First-principles data

crystal  symmetry  system  method  remark  result
LaFeGa5  P4/mmm  -  PET-OMat-S (machine-learned potential)  not the ground state  minimum optical phonon frequency ω_min at the Γ point (imaginary modes negative) 53.33 cm^-1
Cu4SnZr  F-43m, #216  -  PBEsol  -  D(E) averaged from about 0.2 eV below to about 0.2 eV above E_F 0.903 states/eV per atom
AlCaOP  P63mc, #186  -  SOGGA11  -  formation enthalpy -1.8 eV atom⁻¹
Fe3PdO  Pm-3m  -  r2SCAN  -  minimum optical phonon frequency ω_min at the Γ point (imaginary modes negative) 97.14 cm^-1
Mo2NbTa  Fm-3m, #225  -  HSE06  doubtful: it includes the strain energy of another functional's geometry  formation enthalpy -0.2 eV atom⁻¹
Ga5P4Sb  R3m, #160  at p = 3 GPa  PET-MAD-S 1.6 (machine-learned potential)  -  minimum optical phonon frequency ω_min at the Γ point (imaginary modes negative) 42.88 cm^-1
Pb3S4Sn  C2/m, #12  ε_biax = -0.75% in the (001) plane  HSE06  doubtful  calculated direct gap E_g,dir 0.546 eV
Bi3ScSe4Te2  Cm, #8  -  MACE-MPA-0+D3(BJ) (machine-learned potential)  -  minimum optical phonon frequency ω_min at the Γ point (imaginary modes negative) 38.81 cm^-1
GePd5  R32, #155  -  PET-OMat-S (machine-learned potential)  without LO-TO splitting  highest-frequency Γ mode without LO–TO splitting 206 cm^-1
InSSiTe2  C2, #5  -  HSE06+D3(BJ)  -  average volume per atom 26 Å^3/atom
MnCo3Ga4  P4/mmm  +2% uniaxial strain along [001]  PBEsol  -  minimum optical phonon frequency ω_min at the Γ point (imaginary modes negative) 89.84 cm^-1
AlMgNi2  P63/mmc, #194  -  MACE-MPA-0 (machine-learned potential)  -  minimum optical phonon frequency ω_min at the Γ point (imaginary modes negative) 98.67 cm^-1
InGaTe2  P3m1  +2.4% biaxial strain in the (0001) plane  HSEsol  -  calculated direct gap E_g,dir 0.331 eV
GeO6SiSn  P312, #149  -  N12  doubtful  direction-averaged hole mass m_h (harmonic mean) 3.204 m0
Al2Ga2N5Sc  R3m, #160  -  SevenNet-l3i5 (machine-learned potential)  -  elastic stiffness constant C44 36.80 GPa; Hill-averaged Poisson ratio 0.329; longitudinal sound speed in the polycrystalline material 7.798 km s⁻¹; transverse sound velocity v_t of the polycrystalline aggregate 3.935 km s⁻¹; Θ_D (elastic) 575.2 K
Be3S3Se2Zn2  R3m, #160  -  PET-OMat-S (machine-learned potential)  -  VRH shear modulus G 41.26 GPa; Hill-averaged Young's modulus 104.0 GPa; elastic stiffness constant C11 126.1 GPa; elastic stiffness constant C12 41.34 GPa; elastic stiffness constant C13 39.18 GPa; elastic stiffness constant C33 162.3 GPa